Computed values

We ran GGA-PBEsol on ZnSnN2 (zinc tin nitride) in R3m (at 3 GPa) and found that its cell volume per atom is 13.3 Å³ per atom.